Compound & Space group & Functional & Result \\
\hline
Au8In2Sn & Immm & DFT-r2SCAN & number of electrons in occupied 5d states per Au atom 9.7; normalized first moment of the occupied Au 5d projected density of states about E$_{F}$ -4.70 eV; number of electrons in occupied 5s states per In atom 1.3; normalized first moment of the occupied In 5s projected density of states about E$_{F}$ -5.93 eV; number of electrons in occupied 5p states per In atom 2.2; normalized first moment of the occupied In 5p projected density of states about E$_{F}$ -4.02 eV \\
La$_{2}$SnBi$_{6}$ & C2/m & r2SCAN+rVV10 & number of electrons in occupied 5d states per La atom 2.3; normalized first moment of the occupied La 5d projected density of states about E$_{F}$ -2.24 eV; number of electrons in occupied 4f states per La atom 0.2; normalized first moment of the occupied La 4f projected density of states about E$_{F}$ -1.23 eV; number of electrons in occupied 5s states per Sn atom 1.6; normalized first moment of the occupied Sn 5s projected density of states about E$_{F}$ -7.02 eV \\